Computed values

formula & case & functional & remark & peak total electron-impact ionization cross section [Å²] & electron energy at the peak of the ionization cross section [eV] \\
\hline
gaseous Cu(OH) & name: hydroxocopper & binary-encounter-Bethe (BEB) theory on G0W0 levels//ωB97X-D3(BJ) & not checked against measurements & 6.38 & 114 \\